Simulation summary

a collision-limit estimate on PBE0-D3(BJ) with Lindemann falloff predicts that the gas-phase reaction AlH2(dmap) → AlH2 + dmap (dmap: 1-dimethylamino-2-propoxide) (remark: not checked against measurements) has a log10 of the upper-bound rate coefficient in s⁻¹ (300 °C, 100 Pa N2 buffer gas) of -29.5.

DFT-HSE06 gives Al on the N site in 2H-aluminum nitride (global-minimum configuration found for each charge state) (remark: not checked against measurements) an algebraically smallest eigenvalue of Pij, the elastic dipole tensor, in the -1 charge state with EF at the valence-band edge (positive if the crystal expands) of 24.8 eV, an elastic dipole P_mid (intermediate eigenvalue, positive for outward expansion of the crystal), charge -1, EF = VBM of 27.9 eV and a maximum principal elastic dipole, charge -1, EF − E_VBM = 0 (positive for expansion) of 35.7 eV.

r²SCAN-D4//PBE0-D3(BJ) gives the gas-phase reaction SiEt(OMe)3 → SiEt(OMe)2 + OMe (remark: not checked against measurements) a bond dissociation enthalpy (BDE) at 298 K of 472.8 kJ/mol.

DFT-PBEsol predicts that a single Ag adatom at a close-packed step of Cu(100) (remark: the same calculation in r2SCAN+rVV10 missed its lab check on metal adatoms) has an adatom binding energy at the foot of the step, relative to the free atom (negative if bound) of -3.153 eV.

scalar-relativistic LDA predicts that the magnesium–sulfur neutral-atom pair in isolation (zero of energy at infinitely separated atoms, lowest electronic state obtained) (remark: not checked against measurements) has an energy relative to the separated atoms at R = 0.125 Å of 9813.4 eV, an energy relative to the separated atoms at R = 0.15 Å of 7217.1 eV, an energy relative to the separated atoms at R = 0.2 Å of 4224.8 eV, an energy relative to the separated atoms at R = 0.25 Å of 2652.6 eV, an energy relative to the separated atoms at R = 0.3 Å of 1770.4 eV and an energy relative to the separated atoms at R = 0.35 Å of 1249.1 eV.

HSE06 (partly with r²SCAN force constants) + T-matrix and Boltzmann transport predicts that an As atom occupying an O lattice site in MgO (magnesia) [Fm-3m] (charge-neutral paramagnetic centers with 1 unpaired electron, N_def = 1×10^20 cm^-3) (remark: the same calculation in r2SCAN missed its lab check; leaves out scattering by the defect's spin or reorientation) has a κ_lat at 300 K with boundary scattering (L = 20 nm) of 14.1 W m-1 K-1, a κ_lat at 300 K with boundary scattering (L = 100 nm) of 20.2 W m-1 K-1 and a κ_lat at 300 K with boundary scattering (L = 1000 nm) of 26.2 W m-1 K-1.

DFT-r2SCAN gives S substituting for Si at the coincidence interface of B20 CoSi(001) with Ta-terminated WC-type TaN(0001) (substituting for Si 1.3 Å from the interface plane, one solute atom per 1.54 nm², matched at 8:21 surface cells, rotated by 0°, TaN strained by -0.5% and -1.5%) (remark: not checked against measurements; an idealized interface, with no sites tried inside the TaN; the host has moments that may be an artifact; the interface was relaxed in a higher electronic state) a solute segregation energy, referenced to a substitutional site in bulk CoSi (negative values favour segregation) of -1.91 eV.

rev-vdW-DF2 predicts that the elementary step Al(iPr-MeAMD)(CH3)* → Al(CH3)* + iPr-MeAMD* over NiAl(110) with mixed Al/Ni termination (iPr-amd: N,N'-diisopropylacetamidinate) (remark: this method missed its lab check; DFT didn't follow the whole path) has an activation barrier relative to the adsorbed reactant of 0.83 eV.

DFT-r2SCAN predicts that an H atom (neighbours Ga at 1.69 Å (which has 4 O), Ga at 1.93 Å (3 O), Ga at 2.06 Å (3 O); nearest O at 2.42 and 2.46 Å) at an O vacancy holding one H (charge 0; as H on metal; the missing O was bonded to 3 Ga; nearest metals Ga at 1.6 Å, Ga at 1.8 Å, Ga at 2.0 Å, Ga at 3.2 Å and Ga at 3.4 Å) in amorphous form of Ga2O3 (remark: not checked against measurements; a learned potential made the glass; this form is never the stable one in HSE06) has a ¹H Fermi contact hyperfine coupling of 147 MHz, a principal hyperfine parameter Aii of ¹H (smallest in magnitude) of 133 MHz, a principal value of A(¹H) with the second-largest magnitude of 135 MHz and a ¹H hyperfine coupling tensor principal component (largest in magnitude) of 171 MHz.

HISS gives the O-site N dopant in amorphous InGaZnO (In/Ga/Zn = 1/1/2) (O site originally coordinated by two Zn (1.97, 2.07 Å) and two In (2.13, 2.29 Å), Fermi level at the CBM, relative to ½N2 and ½O2) (remark: a learned potential made the glass; not checked against measurements, and a related check on crystals missed; one site in one model) a formation energy in charge state +1 of 6.42 eV and a formation energy in charge state -1 of 3.65 eV.

r²SCAN-D4//rev-vdW-DF2 predicts that solid Sr(C5Me5)2(thf)2 (molecular solid crystallizing in C2/c, primitive cell containing 4 formula units) (remark: the same calculation in rev-vdW-DF2 missed its lab check on differences between like compounds) has a static sublimation energy without vibrational contributions of 161.3 kJ/mol, a molar enthalpy of sublimation at T = 298 K, taken as the electronic sublimation energy minus 2RT of 156.3 kJ/mol and a D4 vdW part of the vibrationless sublimation energy of 94.9 kJ/mol.

rev-vdW-DF2 gives Ti(CH3)F3 surface species on an Al3Ti(110) slab with aluminum termination a sum of net atomic Bader charges over the adsorbate of -1.95 e, an adsorption-induced work function shift Δφ for a surface area of 1.4 nm² per adsorbate of -0.03 eV and a highest adsorbate normal-mode frequency (harmonic approximation) of 3004 1/cm.

harmonic transition-state theory on RPBE//rev-vdW-DF2 predicts that O–P bond cleavage in adsorbed PO, leaving O* and P*, on NbSi2(10-12) with Si termination has a base-10 logarithm of the forward reaction rate constant in s⁻¹ at 200 °C of 11.4, a base-10 logarithm of the forward reaction rate constant in s⁻¹ at 300 °C of 11.7 and a base-10 logarithm of the forward reaction rate constant in s⁻¹ at 400 °C of 11.9.

PBEsol on HSE06 geometries gives the model's only O atom bonded to one H and one Si in the amorphous SiO2 in a stack of SiO2 on the (0001) and (000-1) surfaces of 4H-SiC (remark: atoms' shifts narrowly missed their lab check; one small model of the interface) an O 1s initial-state CLS with respect to the average line position in the a-SiO2 interior of -0.69 eV.

r²SCAN+rVV10 gives AlN, layered hexagonal, buckling suppressed by constraint, cation-site dopants B (8.33%) and Lu (8.33%) (0 GPa, Al40B4Lu4N48 quasirandom supercell, single configuration) a cell volume normalized per cation site of 20.02 Å^3 and a c/a of 1.300.

transition-state theory on HSE06-D3(BJ)//r²SCAN+rVV10 gives the reaction SiCl2* → SiCl* + Cl* (decomposition of an adsorbed fragment; the group's Cl moves to a surface Si atom that is two bonds from its site) bridging the two atoms of one dimer (Si and Si) on otherwise clean Si0.5Ge0.5(001)-2×1, strained to the lattice of Si (−2.0%) (2.36 nm² cell) (remark: r2SCAN+rVV10 missed its lab check on barriers; one random arrangement of the alloy) a log10 of the rate constant in s⁻¹ at 400 °C of 7.9, a log10 of the rate constant in s⁻¹ at 600 °C of 9.0, a log10 of the rate constant in s⁻¹ at 800 °C of 9.6 and a log10 of the rate constant in s⁻¹ at 1000 °C of 10.1.